At the DFT-r2SCAN level, Ge₂HfZn [P4/nmm, tetragonal] shows a volume of 16.9 Å³/atom.

According to DFT-r2SCAN, AcFeH₆Na [P3m1, trigonal] has an electron density-of-states effective mass of 1.6 m_e, an electron effective density of states (Nc) at 300 K of 5.2e+19 cm⁻³, an energy separation to the next conduction band of 1.25 eV, a hole effective mass mh* of 8.1 m_e, a mdh* of 18 m_e and a VB effective density of states at 300 K of 2e+21 cm⁻³.